First-principles data

Crystal  Symmetry  System  Method  Remark  Defect-induced change in the 3d binding energy of one molybdenum atom 1.8 Å from the center of the defect (initial-state model, relative to the perfect crystal) [eV]  Average change in sulfur 2p binding energy from its perfect-crystal value for 2 atoms 2.7 Å from the defect center (initial-state approximation) [eV]  Molybdenum 3d initial-state core-level shift (CLS) in binding energy with respect to the pristine crystal, for the one atom with the lower value among 2 inequivalent types 2.9 Å from the center of the defect [eV]  Initial-state Mo 3d core-level binding energy shift relative to the pristine crystal for an atom 2.9 Å from the defect center (higher value of 2 inequivalent site types at that distance) [eV]  Sulfur 2p initial-state core-level shift (CLS) in binding energy with respect to the pristine crystal, for the one atom with the lower value among 2 inequivalent types 3.5 Å from the center of the defect [eV]  Initial-state S 2p core-level binding energy shift relative to the pristine crystal for an atom 3.5 Å from the defect center (higher value of 2 inequivalent site types at that distance) [eV]
2H-MoS2  P63/mmc  P on S's site next to a vacancy of S, 2H polytype, at the measured lattice, charge -1  r2SCAN  such values missed their lab check, which had only other elements  -0.73  -0.41  -0.68  -0.47  -0.56  -0.40